First-principles data

According to r2SCAN+rVV10, a full inhibitor layer of butyltrihydroxysilane (bound by Si(nBu)(OH)3 → SiC4H11O3* + ½ H2) on bare (0001) face of ruthenium (inhibitor coverage 5.1 nm⁻² (molecules), 1.57 nm² cell) (remark: some protons have moved) has a fraction of surface area covered by the molecules' vdW spheres of 1, a largest opening diameter of 0.2 Å and a mean height of the topmost atoms of the molecules above the surface of 8.7 Å.
According to r2SCAN+rVV10, an inhibitor layer of hexamethyldisilazane (bound by SiMe3(NHSiMe3) + H* → SiC3H9* + SiC3H11N) on amorphous SiO₂ with 4.1 OH/nm² (inhibitor coverage 0.7 nm⁻² (molecules), 1.45 nm² cell) (remark: one patch of a glass that a learned potential made; the slab has a lower form) has a fraction of surface area covered by the molecules' vdW spheres of 0.20, a largest opening diameter of 10.1 Å and a mean height of the topmost atoms of the molecules above the surface of 2.8 Å.
According to r2SCAN+rVV10, an inhibitor layer of butylsilane (bound by SiH3(nBu) + H* → SiC4H11* + H2) on amorphous Al₂O₃ with 7.2 OH/nm² (inhibitor coverage 0.9 nm⁻² (molecules), 1.11 nm² cell) (remark: one patch of a glass that a learned potential made; sensitive to the site; the slab has a lower form) has a fraction of surface area covered by the molecules' vdW spheres of 0.33, a largest opening diameter of 7.0 Å and a mean height of the topmost atoms of the molecules above the surface of 3.0 Å.
At the r2SCAN+rVV10 level, an inhibitor layer of pentanenitrile (bound by BuCN → C5H8N* + ½ H2) on bare (110) face of molybdenum (inhibitor coverage 0.7 nm⁻² (molecules), 1.54 nm² cell) shows a fraction of surface area covered by the molecules' vdW spheres of 0.22, a largest opening diameter of 8.3 Å and a mean height of the topmost atoms of the molecules above the surface of 4.0 Å.
According to r2SCAN+rVV10, an inhibitor layer of (dimethylamino)trimethylsilane (bound by SiMe3(NMe2) → SiC5H14N* + ½ H2) on bare (110) face of copper (inhibitor coverage 0.9 nm⁻² (molecules), 1.08 nm² cell) has a fraction of surface area covered by the molecules' vdW spheres of 0.40, a largest opening diameter of 6.4 Å and a mean height of the topmost atoms of the molecules above the surface of 5.2 Å.
According to r2SCAN+rVV10, an inhibitor layer of aniline (bound by aniline → C6H6N* + H*, opening a bond of the surface) on Si(100)-(2×1) surface with one OH and one H per dimer and all OH groups aligned on one side of the row (inhibitor coverage 0.8 nm⁻² (molecules), 1.18 nm² cell) (remark: this layer may not form) has a fraction of surface area covered by the molecules' vdW spheres of 0.25, a largest opening diameter of 8.8 Å and a mean height of the topmost atoms of the molecules above the surface of 4.4 Å.